## SnGeSeTe in R3m
LDA results
elastic constant C13: 29.62 GPa
elastic constant C33: 55.45 GPa
elastic constant C44: 39.65 GPa
Poisson's ratio (Hill average): 0.226

## ordered Sc0.5In0.5N in P3m1, trigonal
PBEsol results
elastic constant C13: 106.9 GPa
elastic constant C33: 158.3 GPa
elastic constant C44: 48.81 GPa

## ordered In0.5Ga0.5Se in P-3m1, trigonal
PBE+D3(BJ) results
elastic constant C13: 10.71 GPa
elastic constant C33: 37.49 GPa
elastic constant C44: 8.79 GPa
Poisson's ratio (Hill average): 0.261

## CdSnO3 in R32, rhombohedral
PBEsol results
elastic constant C13: 101.9 GPa
elastic constant C33: 201.5 GPa
elastic constant C44: 48.77 GPa